According to RPBE, Zr at the (10-13)[1-210] symmetric tilt grain boundary in hcp Ru (one solute atom per 0.67 nm²) (remark: the same calculation in r2SCAN missed its lab check) has a solute segregation energy to the lowest-energy site from a substitutional site in bulk Ru (negative if bound) of -0.91 eV.
At the DFT (PBEsol) level, Hf at the coincidence-site interface formed by Ru(0001) and low (α) quartz SiO<sub>2</sub>(0001) with O termination (areal solute density 1/0.82 nm⁻², commensurate 13:4 surface cells, θ = 13.9°, ε(SiO<sub>2</sub>) = -0.9%, -0.9%) (remark: not checked against measurements; an idealized interface, with no sites tried inside the SiO2) shows a solute segregation energy to the lowest-energy site from a substitutional site in bulk Ru (negative if bound) of -3.75 eV.